adsorbate-free Ru (0001) facet, surface Ru atom (bonded to 9 Ru, and to Cl and Mo of the adsorbate; 0.1 Å above the adsorbate-free surface's top heavy atom; one of 2 alike) beside intact adsorbed MoCl5, areal coverage of 0.99 per square nanometer; r2SCAN on r2SCAN+rVV10 geometries; net Bader charge of the ruthenium atom in the ground state: 0.05 e; net Bader charge of the core-ionized ruthenium atom, core-hole charge included: -0.23 e
clean RuAl(110) surface, surface Ru atom (bonded to 6 Al and 4 Ru, and to N of the adsorbate; 0.2 Å above the adsorbate-free surface's top heavy atom) beside intact adsorbed SiH3(NMe2), areal coverage of 1.00 per square nanometer; r2SCAN on r2SCAN+rVV10 geometries (remark: at best metastable, as a reacted form is lower); net Bader charge of the ruthenium atom in the ground state: -1.48 e; net Bader charge of the core-ionized ruthenium atom, core-hole charge included: -1.34 e